Calculated properties

short-circuited capacitor of tetragonal P4mm PbTiO3(001) with Ni-terminated NiAl(001) electrodes, 16 cation planes thick, ending in TiO2 below and PbO above, CsCl-type NiAl strained to fit the film, abrupt single-domain model, polarized toward the top interface, at the interface that the polarization points away from by r2SCAN+rVV10 (remark: not checked against measurements) => interfacial separation (outermost film cations to first electrode plane) 2.20 angstrom, buckling of the first electrode layer 0.00 angstrom, areal Bader charge density of the nearer half of the electrode 2.67 e/nm², ⟨q_Bader⟩ of the film's outermost O atoms -1.18 e, furthest extent of the film's oxygen beyond its last cation layer towards the electrode 0.33 angstrom
shorted capacitor of polar (Pca21) Hf0.5Zr0.5O2 (001) on Ti-ended TiN(111) and under Ta-ended TaN(111), 8 cation planes thick, ordered alloy, rock-salt TiN and rock-salt TaN strained to fit the film, abrupt single-domain model, polarization counted from cubic fluorite, polarized away from the top interface, at the interface that the polarization points toward by r2SCAN+rVV10 (remark: not checked against measurements; an electrode reconstructed; the film became distorted at an interface; the film reconstructed here) => interfacial separation (outermost film cations to first electrode plane) 2.63 angstrom, buckling of the first electrode layer 0.19 angstrom, areal Bader charge density of the nearer half of the electrode 5.80 e/nm², ⟨q_Bader⟩ of the film's outermost O atoms -1.41 e, furthest extent of the film's oxygen beyond its last cation layer towards the electrode 1.55 angstrom
ferroelectric Pca2_1 Hf0.5Zr0.5O2(001) film sandwiched between Ti-terminated TiN(111) electrodes under short-circuit conditions, 8 cation planes thick, ordered alloy, rock-salt TiN strained to fit the film, abrupt single-domain model, polarization counted from cubic fluorite, with Ta in place of the metal of the electrode's first plane at its top interface, polarized away from the top interface, at the interface that the polarization points away from by r2SCAN+rVV10 (remark: not checked against measurements; the film became distorted at an interface) => interfacial separation (outermost film cations to first electrode plane) 2.83 angstrom, buckling of the first electrode layer 0.20 angstrom, areal Bader charge density of the nearer half of the electrode 5.19 e/nm², ⟨q_Bader⟩ of the film's outermost O atoms -1.34 e, furthest extent of the film's oxygen beyond its last cation layer towards the electrode 1.60 angstrom
(001)-oriented polar orthorhombic Hf0.5Zr0.5O2 (space group Pca2_1) between short-circuited (111)-oriented nickel electrodes, 8 cation planes thick, ordered alloy, fcc Ni strained to fit the film, abrupt single-domain model, polarization relative to cubic fluorite, at the interface P points away from by r2SCAN+rVV10 (remark: not checked against measurements) => interfacial separation (outermost film cations to first electrode plane) 2.74 angstrom, buckling of the first electrode layer 0.26 angstrom, areal Bader charge density of the nearer half of the electrode 2.36 e/nm², mean magnetic moment in the electrode's first plane 0.80 μB, ⟨q_Bader⟩ of the film's outermost O atoms -1.22 e, furthest extent of the film's oxygen beyond its last cation layer towards the electrode 1.57 angstrom